Computed values

HSE06 on r²SCAN geometries gives an O atom (bonded to 1 In and 2 Ga; 3.26 Å from the defect) at an O vacancy (charge +2; the missing O was bonded to 1 Ga and 2 Zn; nearest metals Zn at 2.0 Å, Ga at 2.1 Å, Zn at 2.3 Å, In at 3.5 Å and Ga at 3.6 Å) in amorphous In-Ga-Zn-O (In:Ga:Zn = 4:2:3) (remark: such values missed their lab check; a learned potential made the glass) a C_Q(¹⁷O) of 4.42 MHz.

PBE0-D3(BJ)//ωB97X-D3(BJ) predicts that the gas-phase dissociative ionization e⁻ + TaEtCl4 → TaEtCl3 + Cl⁺ + 2 e⁻ (remark: not checked against measurements) has a thermochemical threshold at 0 K of 16.83 eV.

r²SCAN+rVV10 gives GeH$_{4}$(ads) on bare β-phase Ga$_{2}$O$_{3}$(010) (undissociated, 0.73 molecules/nm²) (remark: the surface is metastable, as it has a lower form; at best metastable, as a reacted form is lower in r2SCAN+rVV10) a substrate deformation energy E$_{def}$,sub of 0.08 eV, a deformation energy of the adsorbate of 0.04 eV, an interaction energy of the strained adsorbate and surface in the distortion/interaction analysis of -0.85 eV, an E$_{c}$^nl contribution to E$_{ads}$ of -0.21 eV, a change in zero-point energy upon adsorption of 0.05 eV and an ω$_{max}$ of the adsorbate (harmonic) of 2221 cm^-1.

LAK on r²SCAN geometries predicts that an H atom (neighbours In at 1.77 Å (which has 5 O); nearest O at 2.45 and 2.72 Å) at interstitial H (charge -1; as H on metal; nearest metals In at 1.8 Å, Ga at 2.4 Å, Zn at 2.6 Å, Zn at 2.7 Å and Ga at 3.3 Å) in amorphous In-Ga-Zn-O (In:Ga:Zn = 1:1:4) (remark: such values missed their lab check, which had only other elements; a learned potential made the glass; usually not the lowest form at this charge) has a NQCC C_Q for ²H of 0.052 MHz and an electric field gradient asymmetry parameter of 0.11.

r²SCAN on HSE06 geometries gives B on Si's site next to a vacancy of N in Si2N2O (Cmc21) (charge -1, spin 1/2, about C1 symmetry, nucleus: N with 3 Si at 1.71 to 1.83 Å, 3.2 Å from the atom with the most spin) (remark: this charge is never the stable one) a ¹⁴N nuclear quadrupole coupling constant of -2.24 MHz and a net spin within the atom's Voronoi cell of 0.043 electrons.

ωB97M-V//ωB97X-D3(BJ) gives the gas-phase reaction AlCl2(OSiH3)⁻ → AlCl(OSiH3)⁻ + Cl (remark: not checked against measurements) an E$_{diss}$ at 0 K of 3.85 eV.

r²SCAN with HSE06 band edges gives a chlorine-for-phosphorus substitution in 3C-GaP (dopant-favourable growth limit, (Δμ_Cl, Δμ_P) = (-1.82, -1.05) eV with respect to the elements) (remark: the defect may not keep this charge in a larger cell; not checked against measurements) a formation energy at the VBM for charge state -3 of 10.21 eV.

LDA on r²SCAN+rVV10 geometries gives a free-standing wurtzite (P6_3mc) AlN(0001) slab with 2 cation layers (bare, faces named by its polarization as cut) (remark: not checked against measurements; the film left that phase as it relaxed, and what it became depends on the search) a slab energy in excess of the bulk crystal divided by the total area of both surfaces of 1.481 J m-2, a relative energy (bulk P63mc wurtzite taken as zero) of 769.9 meV per cation and a vacuum level offset ΔE$_{vac}$ (positive polar face minus negative polar face) of 0.00 eV.

r²SCAN+rVV10 gives a free-standing (011) film of 8 cation layers cut from monoclinic (P21/c) Hf0.5Zr0.5O2 (Hf and Zr in alternate planes, with 5 H2O taken up on each face per 38 Å² cell) (remark: not checked against measurements) a cation layer 1–2 spacing (surface layer = 1, avg. of both sides) of 1.581 Å, a cation layer 2–3 spacing (surface layer = 1, avg. of both sides) of 2.126 Å, a cation layer 3–4 spacing (surface layer = 1, avg. of both sides) of 1.569 Å and a cation layer 4–5 spacing (surface layer = 1, avg. of both sides) of 2.133 Å.

ωB97M-V//ωB97X-D3(BJ) gives the gas-phase DI channel e⁻ + BeI$_{2}$ → 2e⁻ + BeI⁺ + I (remark: not checked against measurements) a thermochemical threshold at 0 K of 12.13 eV.

r²SCAN-D4//ωB97X-D3(BJ) gives the gas-phase ion-pair formation e⁻ + GeMe3Br → GeMe3⁺ + Br⁻ + e⁻ (remark: not checked against measurements) a thermochemical threshold at 0 K of 6.89 eV.

rev-vdW-DF2 gives β-NiAl a minimum Al-Al distance of 2.881 Å, a nearest Al–Ni separation of 2.495 Å and a minimum Ni-Ni distance of 2.881 Å.

ωB97M-V//ωB97X-D3(BJ) predicts that the gas-phase DEA channel Ta(OH)$_{2}$ + e⁻ → Ta(OH) + OH⁻ (remark: not checked against measurements; a ground state's spin is unsure) has a thermochemical threshold at 0 K of 4.16 eV.

r²SCAN-D4//ωB97X-D3(BJ) predicts that gaseous XeF2 (name: xenon difluoride) (remark: not checked against measurements) has an ionisation energy (vertical) of 11.90 eV, an adiabatic ionization potential of 12.05 eV, a vertical EA of 0.51 eV, an AEA of 2.79 eV and a vertical detachment energy (VDE) of the anion of 4.13 eV.

transition-state theory on r²SCAN+rVV10 gives the reaction MoCl5 → MoCl4* + Cl* at a full inhibitor layer of 1-octanethiol (bound by OctSH + OH* → C8H17S* + H2O; 4.5 per nm²) on amorphous Al2O3 with 7.2 OH per nm² (1.11 nm² cell, gas at 10 Pa) (remark: not checked against measurements; from a constrained structure, not a true saddle; one patch of a glass that a learned potential made; the final products' energy is unknown; the slab has a lower form; with estimated vibrations) a log10 of net reaction events per site per second at 250 °C, disregarding competing reactions of -25.8, a log10 of net reaction events per site per second at 400 °C, disregarding competing reactions of -20.6 and a log10 of net reaction events per site per second at 550 °C, disregarding competing reactions of -17.3.

r2SCAN gives an In atom (bonded to 5 O; to 6 O without the defect; 2.29 Å from the defect) at an O vacancy holding one H (charge +1; as H on metal; the missing O was bonded to 3 In; nearest metals In at 2.0 Å, In at 2.3 Å, In at 2.5 Å, Zn at 3.6 Å and In at 3.7 Å) in amorphous In-Ga-Zn-O (In:Ga:Zn = 3:1:2) (remark: such values missed their lab check, which had only other elements; a learned potential made the glass) a nuclear quadrupole interaction constant C_Q(¹¹⁵In) of 232 MHz and an electric field gradient asymmetry parameter of 0.43.

HISS gives a hydrogen interstitial defect in C (Fd-3m) (total magnetization (μB): 0 for q = +1, 1 for q = 0) a configuration coordinate displacement ΔQ for the +1/0 transition of 1.01 amu^½ Å and a max. atomic displacement, +1/0 of 0.54 Å.

HSE06 on r²SCAN geometries predicts that an O atom (of a hydroxyl; neighbours Zn at 1.91 Å (which has 4 O), Zn at 1.97 Å (3 O); H at 1.002 Å; 1.0 Å from the defect) at interstitial H (charge -1; as a hydroxyl; nearest metals Zn at 2.4 Å, Zn at 2.5 Å, Zn at 2.7 Å, In at 3.2 Å and Ga at 3.3 Å) in low-density non-crystalline InGaZnO$_{4}$ (mass density 5.53 g/cm³) (remark: such values missed their lab check; a learned potential made the glass; it may ionize in a larger cell; metals trap two of the electrons, and in HSE06 such forms are almost never as stable as charge +1; includes a lasting rearrangement of the glass; the sign means little, as η is near 1) has a C_Q(¹⁷O) of -3.87 MHz and an electric field gradient asymmetry parameter of 0.91.

rev-vdW-DF2 gives lone vanadium atom on a free-standing one-layer 1H-NbS$_{2}$ membrane with one missing S atom in the top face (adsorption site on approach from below) (remark: the same calculation in r2SCAN+rVV10 missed its lab check) a z coordinate relative to the sheet's mid-plane of -2.12 Å.

PBEsol on HSE06 geometries gives Mg on Si's site in diamond cubic Si (Fd-3m) (charge +1, spin 3/2, about Td symmetry) (remark: such values missed their lab check; a mean over unlike nuclei or directions; not corrected for spin contamination; values under 150 MHz may be the supercell's) a spin-spin contribution to the zero-field splitting D of 0.00 MHz and a magnitude of the transverse zero-field splitting from dipolar spin-spin coupling alone of 0.00 MHz.

r2SCAN gives the 12 O atoms (those within 4 Å of the defect) at interstitial H (charge -1; as H on metal; nearest metals Zn at 1.7 Å, In at 1.9 Å, Zn at 2.6 Å, Zn at 2.8 Å and Zn at 3.2 Å) in amorphous indium zinc oxide with an atomic In:Zn ratio of 1:3 (remark: not checked against measurements; a learned potential made the glass; usually not the lowest form at this charge; without the cell's charged background, about 0.2 eV higher per unit of positive charge) a mean initial-state ΔE$_{B}$(O 1s) relative to the same atoms with no defect of -0.09 eV.

transition-state theory on HSE06-D3(BJ)//r²SCAN+rVV10 (no better than guessing on published processes) gives the initial uptake of MoO2Cl2 after the inhibitor butanethiol (100 Pa; a full layer wherever it stays) on Si(110), with one H on each top Si atom versus amorphous HfO2 with 6.7 OH per nm² (precursor pressure at the surface 10 Pa) (remark: r2SCAN+rVV10 missed its lab check on sticking probabilities; first steps on ideal surfaces, not a film's selectivity; one patch of a glass that a learned potential made; the limits are for a further step that takes 1 s or no time; this approach missed its lab check on selectivity; uptake on H-terminated Si(110) is rough) a lower limit of log10 of the uptake rate on H-terminated Si(110) over that on HfO2 (250 °C) of -7.5, a lower limit of log10 of the uptake rate on H-terminated Si(110) over that on HfO2 (400 °C) of -6.7, a upper limit of log10 of the uptake rate on H-terminated Si(110) over that on HfO2 (250 °C) of -4.8 and a upper limit of log10 of the uptake rate on H-terminated Si(110) over that on HfO2 (400 °C) of -3.7.

CCSD(T)//ωB97X-D3(BJ) predicts that the gas-phase reaction e + Mg(NH$_{2}$) → Mg⁺ + NH$_{2}$ + 2e (remark: not checked against measurements) has a thermochemical threshold at 0 K of 9.55 eV.

PBE0-D3(BJ)//ωB97X-D3(BJ) gives the gas-phase reaction e + SnCl$_{3}$(OCH$_{2}$CF$_{3}$) → SnCl$_{2}$(OCH$_{2}$CF$_{3}$)⁺ + Cl + 2e with rearrangement of the fragment ion (remark: not checked against measurements) a thermochemical threshold at 0 K of 11.69 eV.

r²SCAN on PBEsol geometries gives B atoms dispersed at random in the lattice interstices of Rh (Fm-3m) (N$_{defects}$/N$_{sites}$ = 12.0/100) a Fermi-level DOS per atom of 1.3 states/(eV atom).

HISS predicts that a tellurium-for-oxygen substitution in monoclinic HfO$_{2}$ (P2$_{1}$/c) (O sublattice position coordinated by 3 Hf atoms, mean separation 2.08 Å, total spin magnetization 0 μB (charge state +2), 1 μB (charge state +1)) (remark: it has rearranged away from the named sites; one charge is never the lowest (negative U); such barriers missed their lab check, and real ones can be far lower) has a Marcus activation energy for electron capture by the defect in charge state +2 of 0.14 eV.

r²SCAN-D4//ωB97X-D3(BJ) gives the gas-phase ion-pair formation e⁻ + Zr(OiPr)3 → Zr(OiPr)2⁺ + OiPr⁻ + e⁻ (remark: not checked against measurements) a thermochemical threshold at 0 K of 8.89 eV.

transition-state theory on r²SCAN+rVV10 predicts that the reaction Ru(tmm)(CO)3 → Ru(tmm)(CO)2* + CO (Ru(tmm)(CO)3 = tricarbonyl(trimethylenemethane)ruthenium) at a full inhibitor layer of pivalic acid (bound by tBuCOOH + NH2* → C5H9O2* + NH3; 3.4 per nm²) on a-Si$_{3}$N$_{4}$ with an areal density of 4.3 per nm² for NH$_{2}$ and 4.3 per nm² for NH (cell footprint 1.16 nm², gas pressure set to 10 Pa) (remark: not checked against measurements; from a constrained structure, not a true saddle; its edge-sharing tetrahedra may be unusually reactive; one patch of a glass that a learned potential made; the slab has a lower form; with estimated vibrations) has a log10 of the forward prefactor in s⁻¹ at 250 °C, with the adsorbed state as the initial state of 13.5.

ωB97M-V//ωB97X-D3(BJ) gives the reactant complex of the gas-phase insertion WOCl4 + SiF2 → WO(SiClF2)Cl3 (singlet) (remark: not checked against measurements) an enthalpy relative to the separated reactants at 298 K of -33.9 kJ mol⁻¹.

ωB97X-D3(BJ) gives gaseous SeCl(SMe) (name: chloro(methanethiolato)selenium) a Hirshfeld charge on Se of 0.10 e, a Hirshfeld charge on Cl of -0.13 e and a Hirshfeld charge on the methanethiolato ligand of 0.03 e.

r2SCAN predicts that an O vacancy in a stack of amorphous SiO$_{2}$ sandwiched between Ru(0001) electrodes, with an excess of 1.1 O per nm² (in a-SiO$_{2}$, 8.3 Å from the outermost atomic plane of the electrode at interface 1, coordinated by 2 Si, 10.5×10¹³ cm⁻²) (remark: one site in one model; not checked against measurements) has an E^f at E$_{F}$ of the metal electrode, vs. O$_{2}$ molecules of 5.60 eV, a scavenging energy for moving this site's O to an interstitial site inside the electrode (negative = favourable) of 6.55 eV and an energy cost of taking O from this site to the nearer interface (negative = energy gain) of 2.40 eV.

HSE06 on r²SCAN geometries predicts that interstitial Al in amorphous CaMgSi$_{2}$O$_{6}$ (q = +1, E$_{F}$ = E$_{g}$/2 above the VBM, average of the lowest-energy sites of all cells) (remark: not checked against measurements; a learned potential made the glass) has a formation energy with μ_Al set to the energy of an isolated Al atom of -4.58 eV.